Calculated properties

BaSn$_{4}$ (Cmcm, No. 63) by r2SCAN -> resistivity times mean free path along worst axis 19.5 ×10⁻¹⁶ Ω m²
Sc$_{3}$Ir$_{2}$Si$_{4}$ (Pnma, No. 62) by r2SCAN -> resistivity times mean free path along worst axis 59.4 ×10⁻¹⁶ Ω m²
HfTi$_{2}$Ga (Cmcm, No. 63) by r2SCAN -> resistivity times mean free path along worst axis 32.5 ×10⁻¹⁶ Ω m²
Y$_{2}$RhPt$_{3}$In$_{2}$ (P3m1, No. 156) by r2SCAN -> resistivity times mean free path along worst axis 21.6 ×10⁻¹⁶ Ω m²